Calculated properties

(101) infinite-layer CaCuO₂ surface by r2SCAN+rVV10 => surface energy 1.4 J/m²
Co6Zn2CN (space group P4/mmm) by r2SCAN meta-GGA => density 8.22 g/cm³, energy above competing phases 78 meV/atom, cohesive energy 4.34 eV/atom, states at Fermi level 0.51 per eV per atom